DFT results

Calculations on the gas-phase dissociative ionization e⁻ + ZnEt2(NMe3) → ZnEt2⁺ + NMe3 + 2 e⁻ with r²SCAN-D4//ωB97X-D3(BJ) (remark: not checked against measurements) yield a thermochemical threshold energy at 0 K of 8.26 eV.